DFT results

Within phonons alone in r²SCAN, at 300 K, KGa3Ge (I4mm) is found to have a mean free path of electrons at 300 K in r2SCAN of 8.4 nm.

Within phonons alone in r²SCAN, at 300 K, LaOsN2 (P4/mmm, no. 123) is found to have a mean free path of electrons at 300 K in r2SCAN of 12.0 nm.

Within phonons alone in r²SCAN, at 300 K, LiPdZnIn (F-43m, no. 216) is found to have a mean free path of electrons at 300 K in r2SCAN of 13.2 nm.

Within phonons alone in r²SCAN, at 300 K, NaRuAs (P4/nmm) is found to have a mean free path of electrons at 300 K in r2SCAN of 14.7 nm.

MgHfCdB3 (P-3m1) was studied in phonons alone in r²SCAN, at 300 K, where its mean free path of electrons at 300 K in r2SCAN equals 19.4 nm.

Li3IrPd2 (P-6m2, no. 187) was studied in phonons alone in r²SCAN, at 300 K, where its mean free path of electrons at 300 K in r2SCAN equals 23.6 nm.

LiGa2Al2 (I4/mmm, no. 139) was studied in phonons alone in r²SCAN, at 300 K, where its mean free path of electrons at 300 K in r2SCAN equals 18.1 nm.

Li5BCH2 (P-6m2) was studied in phonons alone in r²SCAN, at 300 K, where its mean free path of electrons at 300 K in r2SCAN equals 12.9 nm.